RPBE at r2SCAN's lattice gives N on P's site in zinc-blende GaP (space group F-43m) (charge 0, Td symmetry) a ⟨d(N–Ga)⟩ (defect N, 4 neighbors, 64-site cell, 1 k-point) of 2.072 angstrom.
RPBE at r2SCAN's lattice predicts that the N–vacancy complex (N<sub>As</sub>–V<sub>As</sub>) in As1 Ga1 (charge -1, C1 symmetry) has a ⟨d(N–Ga)⟩ (defect N, 4 neighbors, 64-site cell, 1 k-point) of 2.085 angstrom.